DFT results

Pd6Ti2ZrMg3 (space group Immm, orthorhombic) | EAM (force field) | average volume per atom 17.6 A^3/atom
MoV2TaO6 (space group R3, rhombohedral), P = 7.5 GPa | hybrid DFT (HSE06) (remark: doubtful) | average volume per atom 10.8 A^3/atom